Calculated properties

Crystal	Symmetry	System	Functional	Remark	Result
bare RuAl(110) following iodine adsorption, 12.0 × 10¹⁴ cm⁻² I added	-	simulation cell with a 1.00 nm² cross-section parallel to the surface	r2SCAN+rVV10	a rebuilt layer, which a real surface needn't reach; r2SCAN+rVV10's magnetism here may be an artefact	back-bond scission count per cell 11
InGaZnO4	P2/m	Hf on In's site next to a vacancy of In, Ga and Zn ordered in rows, charge -1, spin 1/2, on the In site with 6 O at a mean 2.19 Å and the In site with 6 O at a mean 2.19 Å, about C1 symmetry, nucleus: Hf with 6 O at 1.96 to 2.25 Å, part of the defect, 5.24 Å from the atom with the most spin	r2SCAN on HSE06 geometries	-	local spin population from Voronoi analysis 0.000 electrons
an adatom of S on free-standing monolayer 1T-ZrS2	-	-	DFT-HSE06	one charge is never the lowest in HSE06 (negative U); such values missed their lab check	double donor level (+/2+) above Ev 0.51 eV; double donor level (+/2+) below Ec 1.55 eV; defect level ε(+2/+1) with respect to the vacuum level -6.60 eV; acceptor level (-/0) above Ev 2.51 eV; acceptor level (-/0) below Ec -0.45 eV; defect level ε(0/-1) with respect to the vacuum level -4.60 eV
aqueous Si(OH)F2-CH3	-	before any attack on the bond shown by the dash	B3LYP-D4/C-PCM	-	internuclear distance of the scissile Si–C bond to the leaving group 1.822 Å
electron-impact ion-pair formation from gas-phase MnS₂ giving MnS⁺ and S⁻	-	-	CCSD(T)//ωB97X-D3(BJ)	not checked against measurements	minimum energy thermochemically required for the reaction at 0 K 8.87 eV
t-phase ZrO₂ (P42/nmc) doped with 3.12% Al (cation-site basis) and 1.56% F (anion-site basis)	-	unstressed, disorder represented by a single Zr₃₁AlO₆₃F quasirandom cell	HSE06 on r2SCAN+rVV10 geometries	not checked against measurements	calculated band-gap energy (counting any defect levels) 5.72 eV
wurtzite AlN doped with 16.7% La on the cation sites	-	unstressed, disorder represented by a single Al₄₀La₈N₄₈ quasirandom cell	DFT-PBEsol	the same calculation in r2SCAN+rVV10 missed its lab check	electromechanical coupling coefficient k_t² 4.7 %
the reaction CHCHCHCHCHCH* → CHCHCHCH* + C2H2* on Mo(110)	-	-	rev-vdW-DF2	this method missed its lab check	ETS − EIS, with the adsorbed reactant as initial state 0.48 eV
reaction W((CH3)3CN)2* → W(CH3C(CH2)(CH3)N)((CH3)3CN)* + H* on Si-terminated tetragonal WSi2(112)	-	-	r2SCAN+rVV10//rev-vdW-DF2	this method puts whole depositions too far uphill	ΔEr (each adsorbed species calculated separately) -0.84 eV
non-crystalline Ta₂O₅ with 4.7 surface OH groups per square nanometer	-	reaction O-H* + Hf(NMe2)4 → O-Hf(NMe2)3* + HNMe2 (Hf(NMe2)4 = tetrakis(dimethylamido)hafnium) at a full inhibitor layer of butanethiol (bound by BuSH + OH* → C4H9S* + H2O; 3.1 per nm²), cell footprint 1.27 nm²	HSE06-D3(BJ)//r2SCAN+rVV10	not checked against measurements; from a constrained structure, not a true saddle; one patch of a glass that a learned potential made; the slab has a lower form	ETS relative to the separated reactants -0.71 eV; activation energy from the adsorbed state 0.81 eV
clean Ru(0001) surface	-	N atom (in C2H6N; bonded to 2 C, and to 2 Ru of the surface) of reacted Ta(NMe2)5 (split into C8H24N4Ta (on Ru) and C2H6N (on Ru)), areal coverage of 0.99 per square nanometer	RPBE ΔSCF on r2SCAN+rVV10 geometries	its lab check passed, but had no case like this; other products may be lower	binding energy of the N 1s photoemission line (zero at the Fermi level, calibrated using one measured line) 398.57 eV
Ag at the fcc Cu Σ9 (114)[11̄0] symmetric tilt GB	-	segregation site: most compressed Cu, boundary area per solute atom = 1.08 nm²	DFT-r2SCAN	this method missed its lab check	solute binding energy relative to a substitutional site in bulk Cu, negative if bound 0.05 eV
amorphous TiO2 with 4.1 OH per nm²	-	reaction [C2H5O]* + MoO2Cl2 → Cl* + [C2H5O]MoO2Cl at a full inhibitor layer of ethanol (bound by EtOH + OH* → C2H5O* + H2O; 4.1 per nm²), 1.46 nm² cell, gas at 10 Pa	transition-state theory on r2SCAN+rVV10	not checked against measurements; in the adsorbed product the ligand only bridges to the surface; one patch of a glass that a learned potential made; with estimated vibrations	Arrhenius desorption energy E_des of the gaseous product, T = 400 °C 1.05 eV; lg(A/s⁻¹), desorption of the gaseous product, T = 400 °C 19.1; decadic logarithm of the rate constant for release of the gaseous product from the surface in s⁻¹ at 400 °C 11.2
InF₃ surface with (011̄2) orientation	-	reaction In* + 3 F* + Si(CH3)3(OCH3)(g) → In vacancy + InF2(OCH3)(g) + SiF(CH3)3(g) at a top In atom (originally bonded to 6 F), simulation cell with a 1.17 nm² cross-section parallel to the surface	ωB97M-V//r2SCAN+rVV10	r2SCAN+rVV10 missed its lab check on which materials etch	energy of the overall reaction per atom removed 4.68 eV
[SnCl₆]2- in aqueous media	-	six-coordinate octahedral, total spin 0	B3LYP-D4/C-PCM with no outer waters	-	highest harmonic frequency 277 cm-1
Y atom inserted into amorphous Ti₃₇Al₂₇C₃₆	-	geometry-optimized from the largest cavities, site average	RPBE on r2SCAN geometries	the same calculation in r2SCAN missed its lab check; a learned potential made the glass; some hops don't start from their lowest state; single hops understate the barrier to diffusion	energy barrier of the most facile single hop 1.70 eV; insertion energy at the transition state of the easiest hop, with respect to bulk Y 1.62 eV
amorphous In-Ga-O with In:Ga = 1:5	-	O atom (bonded to 3 Ga; 3.62 Å from the defect) at an O vacancy holding one H (charge -1; as H on metal; the missing O was bonded to 3 Ga; nearest metals Ga at 1.9 Å, Ga at 2.0 Å, Ga at 2.6 Å, Ga at 3.2 Å and Ga at 3.4 Å)	DFT-r2SCAN	such values missed their lab check; a learned potential made the glass; metals trap two of the electrons, and in HSE06 such forms are almost never as stable as charge +1	¹⁷O NMR quadrupolar coupling parameter C_Q 6.29 MHz; EFG tensor asymmetry 0.40
HfO2	Pca21	P migration by the interstitial mechanism, path: the lowest for long-range travel along one line, charge -1	DFT-HSE06	not checked against measurements	activation energy for migration 0.72 eV
SiCl₃I* dissociation into SiCl₃* and I* on the Si-terminated C49-TiSi₂(021) surface (a < c < b)	-	-	rev-vdW-DF2	not checked against measurements	ΔEr (each adsorbed species calculated separately) -1.48 eV
gas-phase dissociative electron attachment e⁻ + BF3(PMe3) → BF2(PMe3)⁻ (as loosely held pieces) + F	-	-	PBE0-D3(BJ)//ωB97X-D3(BJ)	not checked against measurements	minimum energy thermochemically required for the reaction at 0 K 6.58 eV
H-terminated Si(100)-(2×1), one H per dimer atom	-	etch step (*Si)2(*SiH)Si(OH) + H2O(g) + H2O(g) → (*Si)(*SiH)Si(OH)2 + *SiH + H2O(g) (H2O breaking the Si-Si back bond, with a second H2O as the proton's relay), simulation cell with a 1.18 nm² cross-section parallel to the surface	transition-state theory on HSE06-D3(BJ)//r2SCAN+rVV10	r2SCAN+rVV10 missed its lab check on barriers	log10 of the rate constant (s⁻¹) from the adsorbed state at 25 °C -16.7; log10 of the rate constant (s⁻¹) from the adsorbed state at 250 °C -5.1; log10 of the rate constant (s⁻¹) from the adsorbed state at 600 °C 1.1
neutral Cu atom interacting with a neutral Lu atom in vacuum	-	energetically lowest electronic state obtained	scalar-relativistic r2SCAN	-	energy gap between the two lowest electronic configurations found at 1 Å 0.94 eV; energy gap between the two lowest electronic configurations found at 1.1 Å 0.84 eV; energy gap between the two lowest electronic configurations found at 1.2 Å 0.66 eV; energy gap between the two lowest electronic configurations found at 1.3 Å 0.46 eV; energy gap between the two lowest electronic configurations found at 1.4 Å 0.26 eV; energy gap between the two lowest electronic configurations found at 1.5 Å 0.06 eV
breaking of the Si-N bond by HF₂⁻(aq) in SiN_x modeled as the cluster Si(NHSiH₃)(NH₂)₂-NHSiH₃	-	explicit solvation by 3 further H2O, 1 mol dm⁻³ etchant, by an associative mechanism	LC-ωPBE-D3(BJ)/SMD//B3LYP-D4	this method missed its lab check	free energy ΔG of the fourth reaction intermediate referenced to infinitely separated reactants (adduct, 25 °C) 14.2 kJ mol⁻¹; G(fifth intermediate, adduct) − G(separated reactants) at 25 °C 13.2 kJ mol⁻¹; G(TS4) − G(separated reactants) for Si-N cleavage at 25 °C 22.2 kJ mol⁻¹; Gibbs free energy change from the separated reactants to the product complex at 25 °C -20.0 kJ mol⁻¹
Mg replacing Cu at the (211) twin in θ CuAl₂	-	replacing copper 0.5 Å from the grain-boundary plane, one solute atom for every 0.74 nm²	DFT-r2SCAN	not checked against measurements; a lower, rearranged form isn't counted	segregation energy relative to a substitutional site in bulk CuAl₂ (negative = favorable segregation) -0.16 eV